Computed values

Compound	Space group	Functional	Result
YScP	I4/mmm	DFT-r2SCAN	average net Bader charge per Y atom 1.46 e; average net Bader charge per P atom -2.27 e
Sc₄Pt₂Ga	R-3m, No. 166	DFT-r2SCAN	volume per atom 20 Å³ per atom